Calculated properties

We ran PET-OMAD-S (machine-learned potential) on aluminium diboride (AlB$_2$) (P6/mmm) and found that its Hill shear modulus is 104.8 GPa, its polycrystalline Young's modulus (Hill) is 264.6 GPa, its second-order elastic constant C$_{11}$ is 564.4 GPa, its second-order elastic constant C$_{12}$ is 97.28 GPa, its second-order elastic constant C$_{13}$ is -0.44 GPa and its second-order elastic constant C$_{33}$ is 394.1 GPa. When it is measured, the Young's modulus is 500 GPa (single crystal, platelets, tensile, in platelet plane).
When AgCu$_5$ (Cmmm) is calculated with HISS, the V/N is 13 Å3/atom.